Calculations on the (101) surface of Pd2Pt3Al2 in Ibam with r2SCAN yield a vacuum work function of 4.91 eV.
Calculations on the (10-11) surface of Co5Si in P63/mmc with r2SCAN yield a vacuum work function of 4.68 eV.
Calculations on a (001)-oriented Hf₄ZrC₄ surface in I4/m with r2SCAN yield a vacuum work function of 3.52 eV.
Calculations on a (113̄)-oriented Pt₅Si₄ surface in P2₁/m with LDA yield a vacuum work function of 5.17 eV.
With r2SCAN, we obtain for a (011̄5)-oriented L1₁-ordered PtCu surface a vacuum work function of 4.99 eV.
With r2SCAN, we obtain for a (110)-oriented LiNbFeSi surface in F4̄3m (NSP calculation) a vacuum work function of 3.36 eV.
Calculations on a (101̄)-oriented Y₂GeSi surface in P2₁/m with r2SCAN yield a vacuum work function of 2.40 eV.
With r2SCAN, we obtain for a (100)-oriented TmZrGe₄ surface in Amm2 a vacuum work function of 4.34 eV.